Calculated properties

HSE06 gives Mo substituting for Ti in Ti2Co3Ni in R-3m (1 in 8) (remark: doubtful: it includes the strain energy of another functional's geometry) a ΔE_sub of -8.77 eV.

PET-OMat-S (machine-learned potential) predicts that a Bi dopant on a Mo site (Bi_Mo) in WC-type MoC (sublattice concentration 1/18) has a ΔE_sub of 7.40 eV.